We ran DFT-LDA on In4PTe3 (space group Pm-3m) (remark: doubtful: the cell and its end members may not have kept one structure) and found that its alloy formation enthalpy from the Fm-3m parent compounds InTe and InP is 84.35 meV per atom.